Calculated properties

BEEF-vdW predicts that the point defect Co(Cu) in AsCu3S4 in P-43m (1 in 12) has a density of states within about 0.4 eV of the Fermi level of 0.416 states/eV per atom, a spin polarisation near the Fermi level of -3.21 % and a largest spin moment on one atom of 1.550 μB.

HSE06 predicts that the point defect Hg(Ga) in BiGaZr6 in Pm-3 (1 in 4) has a density of states within about 0.4 eV of the Fermi level of 0.903 states/eV per atom.

r²SCAN+D3(BJ) predicts that CaO2Zn in P3_121 has an energy of formation of -2.37 eV per atom.

SCAN+rVV10 gives the (100) surface of SrPtAl2Si in I4mm (6.3 Å film) a work function of 3.99 eV.